formula, case, theory, remark, result
the reaction cyclo[BBB]* → BBB* on Mo(110), -, harmonic transition-state theory on rev-vdW-DF2, this method missed its lab check on barriers, log10 of the rate constant of the forward reaction in s⁻¹ at 200 °C 12.1; log10 of the rate constant of the forward reaction in s⁻¹ at 300 °C 12.3; log10 of the rate constant of the forward reaction in s⁻¹ at 400 °C 12.4; decadic logarithm of the backward rate coefficient in s⁻¹ at 300 °C 4.2
COOH* → COH* + O* on Ir(111), -, harmonic transition-state theory on rev-vdW-DF2, this method missed its lab check on barriers, "log10 of the rate constant of the forward reaction in s⁻¹ at 200 °C -5.2; log10 of the rate constant of the forward reaction in s⁻¹ at 300 °C -2.0; log10 of the rate constant of the forward reaction in s⁻¹ at 400 °C 0.3; log10(k_rev/s⁻¹) at 300 °C, per site at unit coverages -1.1"
Al(C2H5)Br* → AlBr* + C2H5* on Al-terminated Al3Ti(110), -, harmonic transition-state theory on RPBE//rev-vdW-DF2, -, "log10 of the rate constant of the forward reaction in s⁻¹ at 200 °C 7.5; log10 of the rate constant of the forward reaction in s⁻¹ at 300 °C 8.3; log10 of the rate constant of the forward reaction in s⁻¹ at 400 °C 8.9; log10(k_rev/s⁻¹) at 300 °C, per site at unit coverages 11.2"
"loss of one Cl atom from adsorbed CH3Cl to the surface, forming CH3* and Cl*, on Si-terminated CoSi2(111)", -, harmonic transition-state theory on RPBE//rev-vdW-DF2, "the reactant is unbound in this method, so this means little", log10 of the rate constant of the forward reaction in s⁻¹ at 200 °C -1.1; log10 of the rate constant of the forward reaction in s⁻¹ at 300 °C 1.1; log10 of the rate constant of the forward reaction in s⁻¹ at 400 °C 2.7
"hydrogenation of the surface acac ligand to Hacac* by CH3CH2OH*, leaving CH3CH2O*, on Ru(0001)", "Hacac: acetylacetone (enol), acac: acetylacetonate", harmonic transition-state theory on r2SCAN+rVV10//rev-vdW-DF2, the same calculation in rev-vdW-DF2 missed its lab check on barriers, "log10 of the forward reaction rate per site in s⁻¹ at unit coverages and 200 °C 12.2; log10 of the forward reaction rate per site in s⁻¹ at unit coverages and 300 °C 12.3; log10 of the forward reaction rate per site in s⁻¹ at unit coverages and 400 °C 12.3; log10(k_rev/s⁻¹) at 300 °C, per site at unit coverages 11.3"
Ti(NH)Cl* → TiCl* + NH* on N/Ti-terminated TiN(100), -, harmonic transition-state theory on optB88-vdW//rev-vdW-DF2, the same calculation in rev-vdW-DF2 missed its lab check on barriers; the saddle has no imaginary mode on a rigid slab, "log10 of the rate constant of the forward reaction in s⁻¹ at 200 °C -14.8; log10 of the rate constant of the forward reaction in s⁻¹ at 300 °C -10.0; log10 of the rate constant of the forward reaction in s⁻¹ at 400 °C -6.6; log10(k_rev/s⁻¹) at 300 °C, per site at unit coverages 10.5"
"SiF2N(CH3)2* -> SiFN(CH3)2* + F* on IrSi(011) with Si termination, in the b < a < c setting", -, harmonic transition-state theory on RPBE//rev-vdW-DF2, -, "log10 of the rate constant of the forward reaction in s⁻¹ at 200 °C 4.9; log10 of the rate constant of the forward reaction in s⁻¹ at 300 °C 6.2; log10 of the rate constant of the forward reaction in s⁻¹ at 400 °C 7.2; log10(k_rev/s⁻¹) at 300 °C, per site at unit coverages 3.7"
CHCHCHCHC* → CHCCHCHC* + H* on W(110), -, harmonic transition-state theory on r2SCAN+rVV10//rev-vdW-DF2, the same calculation in rev-vdW-DF2 missed its lab check on barriers, "log10 of the rate constant of the forward reaction in s⁻¹ at 200 °C 11.1; log10 of the rate constant of the forward reaction in s⁻¹ at 300 °C 11.4; log10 of the rate constant of the forward reaction in s⁻¹ at 400 °C 11.6; log10(k_rev/s⁻¹) at 300 °C, per site at unit coverages 1.7"
the reaction HI* + O* → OH* + I* on Si-terminated tetragonal MoSi2(112), -, harmonic transition-state theory on optB88-vdW//rev-vdW-DF2, the same calculation in rev-vdW-DF2 missed its lab check on barriers; the surface itself rearranges, "log10 of the forward reaction rate per site in s⁻¹ at unit coverages and 200 °C 11.9; log10 of the forward reaction rate per site in s⁻¹ at unit coverages and 300 °C 11.8; log10 of the forward reaction rate per site in s⁻¹ at unit coverages and 400 °C 11.8; log10(k_rev/s⁻¹) at 300 °C, per site at unit coverages -1.6"
reaction Ni(tmeda)Cl* → Ni(tmeda)* + Cl* on Al/Ni-terminated NiAl(110), tmeda: tetramethylethylenediamine, harmonic transition-state theory on RPBE//rev-vdW-DF2, "no saddle, as the path falls straight to the products", "log10 of the rate constant of the forward reaction in s⁻¹ at 200 °C 11.4; log10 of the rate constant of the forward reaction in s⁻¹ at 300 °C 11.7; log10 of the rate constant of the forward reaction in s⁻¹ at 400 °C 11.8; log10(k_rev/s⁻¹) at 300 °C, per site at unit coverages 10.6"
reaction Hf(N(CH3)2)(NH)* → Hf(HN(CH3)2)N* on Hf/N-terminated HfN(100), -, harmonic transition-state theory on RPBE//rev-vdW-DF2, the program warned about an electronic state, log10 of the rate constant of the forward reaction in s⁻¹ at 200 °C -2.2; log10 of the rate constant of the forward reaction in s⁻¹ at 300 °C 0.7; log10 of the rate constant of the forward reaction in s⁻¹ at 400 °C 2.6; decadic logarithm of the backward rate coefficient in s⁻¹ at 300 °C 8.9
step Ti(CH3)Cl3* + H* → Ti(CH3)Cl2* + HCl* on the Si-terminated (111) facet of the C54 phase of TiSi2, -, harmonic transition-state theory on r2SCAN+rVV10//rev-vdW-DF2, the same calculation in rev-vdW-DF2 missed its lab check on barriers, log10 of the forward reaction rate per site in s⁻¹ at unit coverages and 200 °C -3.3; log10 of the forward reaction rate per site in s⁻¹ at unit coverages and 300 °C -0.2; log10 of the forward reaction rate per site in s⁻¹ at unit coverages and 400 °C 1.9
the reaction Ni(Me-amd)2* → Ni(CH3NC(CH2)NCH3)(Me-amd)* + H* on Si-terminated NiSi2(111), "Me-amd: N,N'-dimethylacetamidinate", harmonic transition-state theory on optB88-vdW//rev-vdW-DF2, the same calculation in rev-vdW-DF2 missed its lab check on barriers, "log10 of the rate constant of the forward reaction in s⁻¹ at 200 °C 2.7; log10 of the rate constant of the forward reaction in s⁻¹ at 300 °C 4.3; log10 of the rate constant of the forward reaction in s⁻¹ at 400 °C 5.5; log10(k_rev/s⁻¹) at 300 °C, per site at unit coverages 5.3; log10 of the reactive sticking coefficient at 300 °C 0.0"
the reaction Al(EtCp)Cl* → AlCl* + (EtCp)* on Al/Co-terminated CoAl(110), -, harmonic transition-state theory on r2SCAN+rVV10//rev-vdW-DF2, the same calculation in rev-vdW-DF2 missed its lab check on barriers; the slab's lower magnetic state isn't used, "log10 of the rate constant of the forward reaction in s⁻¹ at 200 °C 5.8; log10 of the rate constant of the forward reaction in s⁻¹ at 300 °C 7.1; log10 of the rate constant of the forward reaction in s⁻¹ at 400 °C 8.0; log10(k_rev/s⁻¹) at 300 °C, per site at unit coverages 8.2"
surface reaction MoO2(NH)Cl2(ads) + H(ads) → MoO2(NH)Cl(ads) + HCl(ads) on Mo/N-terminated β-Mo2N(001), -, harmonic transition-state theory on rev-vdW-DF2, "this method missed its lab check on barriers; only an estimate, as no saddle converged", log10 of the forward reaction rate per site in s⁻¹ at unit coverages and 200 °C -8.3; log10 of the forward reaction rate per site in s⁻¹ at unit coverages and 300 °C -4.5; log10 of the forward reaction rate per site in s⁻¹ at unit coverages and 400 °C -1.8
reaction AlH(Me-amd)* → Al(Me-amd)* + H* on Co(0001), "Me-amd: N,N'-dimethylacetamidinate", harmonic transition-state theory on RPBE//rev-vdW-DF2, -, "log10 of the rate constant of the forward reaction in s⁻¹ at 200 °C 0.1; log10 of the rate constant of the forward reaction in s⁻¹ at 300 °C 2.1; log10 of the rate constant of the forward reaction in s⁻¹ at 400 °C 3.5; log10(k_rev/s⁻¹) at 300 °C, per site at unit coverages 1.0"